formula & space group & case & theory & remark & result & lab value \\
\hline
Ti6AgAu & Pm-3 & - & PET-MAD-S 1.6 (machine-learned potential) & - & transverse speed of sound in a polycrystal 2.979 km/s; elastic Debye temperature 386.8 K & - \\
LiC2O2 & C2/m & - & MACE-MPA-0 (machine-learned potential) & - & energy of formation -1.24 eV/atom & - \\
GaAsSiSe & P3m1 & - & DFT (LDA) & - & energy of formation -0.27 eV/atom & - \\
BaSr$_{2}$Ca$_{2}$O$_{5}$ & C2/m & - & r2SCAN0 & doubtful: it includes the strain energy of another functional's geometry & energy of mixing from BaSr4O5 and BaCa4O5 in the C2/m structure 14.25 meV/atom & - \\
8H-zinc sulfide & P6$_{3}$mc & - & HISS & - & calculated band gap 3.94 eV & band gap = 3.83 eV (8H) \\
SrCuPtGe$_{2}$ & I-4m2 & - & optB88-vdW & doubtful: it includes the strain energy of another functional's geometry & energy of formation -0.58 eV/atom & - \\
Ca$_{3}$ZnO$_{4}$ & Cmmm & - & MACE-MPA-0 (machine-learned potential) & - & volume 13.1 Å³/atom & - \\
Ca$_{2}$Co$_{2}$BSi & Immm & ε$_{biax}$ = -3% in the (100) plane, all other strains zero & DFT-PBEsol & - & lowest optical phonon at the zone centre (negative if imaginary) 105.2 cm⁻¹ & - \\
W3MoS2Se6 & P3m1 & +1.5% biaxial strain in the (0001) plane & HSE06+D3(BJ) & - & calculated band gap 0.68 eV & - \\
Sc$_{2}$ZnGeN$_{4}$ & I-4 & - & DFT-r2SCAN & - & lattice constant a 4.688 Å; lattice constant c 9.351 Å; density 4.588 g/cm³; mean distance to the nearest neighbour 1.956 Å; shortest distance from N to its first shell of neighbours 1.880 Å; longest distance from N to its first shell of neighbours 2.100 Å & - \\
Cu$_{2}$Ga$_{3}$ & P-3m1 & lattice fixed to that of Cu$_{2}$Al$_{3}$ & DFT-r2SCAN & - & density of states within about 0.2 eV of the Fermi level 0.336 states/eV per atom & - \\
Sr$_{2}$RuRhSi$_{2}$ & P-4m2 & - & DFT-PBEsol & - & density of states within about 0.2 eV of the Fermi level 0.572 states/eV per atom; shear modulus (Hill average) 32.05 GPa; Young's modulus (Hill average) 74.63 GPa; elastic constant C11 163.4 GPa; elastic constant C12 53.05 GPa; elastic constant C13 22.00 GPa & - \\